Simulation summary

formula; symmetry; system; functional; remark; result
wurtzite GaN; -; -1.2% strain applied along the [11-20] axis; Tersoff (force field); -; "strain energy per atom 1.311 meV atom⁻¹; uniaxial stress (+ tensile, − compressive) -3.095 GPa"
ScB3N4; Pm; -; HSE06 hybrid DFT; -; calculated smallest direct gap 2.302 eV
PdInSb; Fmmm, no. 69; lattice fixed to that of AgInSb; HSE06 hybrid DFT; -; mean density of states in a window of roughly ±0.2 eV centred on EF 0.425 states/eV per atom
In3GaSe4; R3m; -0.8% uniaxial strain along [11-20]; MACE-MPA-0+D3(BJ) (machine-learned potential); without LO-TO splitting; top zone-centre optical mode 253 cm-1
SrMg5Sb4; P-3m1, no. 164; -; B3PW91; -; calculated energy gap 1.29 eV
Cs2LiTlCl6; Fm-3m; -; r2SCAN+D3(BJ)-ATM; without LO-TO splitting; top zone-centre optical mode 270 cm-1
RuPd2NiGe2; P-4m2, no. 115; +0.5% strain applied along the [001] axis; PET-OMat-S (machine-learned potential); -; average volume per atom 14.7 Å³/atom
SrSnS3; Pnma; on the lattice of CaSnS3; HISS; -; calculated energy gap 2.00 eV
KBaAs; F-43m, no. 216; -; r2SCAN meta-GGA; -; static dielectric constant 9.7
BaMg2SbBi; P3m1, no. 156; -; HSE06 hybrid DFT; -; calculated smallest direct gap 1.517 eV
Rb2NaIrCl6; Fm-3m, no. 225; -; HSE06 hybrid DFT; -; calculated energy gap 3.13 eV
ordered In0.8Ga0.2P0.4As0.6; R3m, no. 160; -; DFT (PBEsol); without LO-TO splitting; top zone-centre optical mode 323 cm-1
Zn8SeTe7; P3m1; -1% biaxial strain in the (10-10) plane; DD-r2SCANH; -; calculated smallest direct gap 1.895 eV
BaCu2O2; I41/amd, no. 141; at 9 GPa; r2SCAN meta-GGA; -; ΔV/V -9.472 %
Cd2Zn2S3Se; Cmm2; +1.2% uniaxial strain along [010]; DFT (PBEsol); doubtful; "average high-frequency dielectric constant 6.645; orientationally averaged refractive index in the long-wavelength limit 2.578"
ordered Sn0.5Si0.5P; Cm, no. 8; -; rVV10; doubtful: it relaxed to a cell whose proportions differ from the given one's by over 8%; formation enthalpy -0.02 eV/atom
TaW4Mo; Cmm2, no. 35; -; vdW-DF2; -; mean density of states in a window of roughly ±0.2 eV centred on EF 0.458 states/eV per atom
Sc2N; P63mc, no. 186; (11-20)-plane biaxial strain: +2.4%; DFT-LDA; -; "mean density of states in a window of roughly ±0.2 eV centred on EF 0.932 states/eV per atom; strain energy per atom 12.80 meV atom⁻¹; average of the two in-plane principal stresses (tension taken as positive) 5.267 GPa"
Cs2AuGaH6; Cm; -; PET-OMat-S (machine-learned potential); doubtful: it relaxed to a cell whose proportions differ from the given one's by over 8%; average volume per atom 22.0 Å³/atom
Ag4Al; Immm, no. 71; -; GAM; without LO-TO splitting; top zone-centre optical mode 240 cm-1
Ti2Ni; I4/mcm, no. 140; lattice fixed to that of Hf2Ni; HSE06 hybrid DFT; -; minimum optical phonon frequency ω_min at the Γ point (imaginary modes negative) -41.25 cm-1
CdGa4P4Se; R3m, no. 160; lattice fixed to that of CdGa4As4Se; r2SCAN meta-GGA; -; "average nearest-neighbour interatomic distance 2.463 Å; average distance from the P site to its 4 nearest neighbors 2.463 Å"
VS2; P42/mnm, no. 136; -; LDA+U; -; calculated energy gap 0.00 eV
Cd2SiO4; C2/m, no. 12; -; HISS+SOC; -; calculated energy gap 3.49 eV
NaMg2InSeS3; Cm, no. 8; -; DFT (PBEsol); -; "speed of sound (longitudinal, polycrystalline) 4.527 km s⁻¹; transverse wave speed cT in a polycrystalline solid 2.042 km s⁻¹; θD from the mean sound velocity 233.8 K"
PbZn4SSe4; I-4m2; -; r2SCAN+rVV10; -; calculated energy gap 1.20 eV
Au2AgZn; P4/mmm; at 3 GPa; HSE06 hybrid DFT; -; minimum optical phonon frequency ω_min at the Γ point (imaginary modes negative) 69.08 cm-1
Fr2Cu2TiTe4; C222, no. 21; -; mBEEF; -; formation enthalpy -0.81 eV/atom
tetragonal PbTiO3; -; under +3% shear between [110] and [001]; r2SCAN meta-GGA; -; minimum optical phonon frequency ω_min at the Γ point (imaginary modes negative) 99.48 cm-1
Z phase (TaCrN); -; (001)-plane biaxial strain: -0.75%; MACE-MPA-0 (machine-learned potential); -; minimum optical phonon frequency ω_min at the Γ point (imaginary modes negative) 78.24 cm-1
CaZn3SeTeS2; Pmm2, no. 25; -; GLLB-SC; doubtful; directionally averaged hole effective mass (harmonic mean) 0.464 m₀
BeHgMg2Se4; R3m, no. 160; -; DFT (PBEsol); doubtful; "average high-frequency dielectric constant 6.653; orientationally averaged refractive index in the long-wavelength limit 2.579"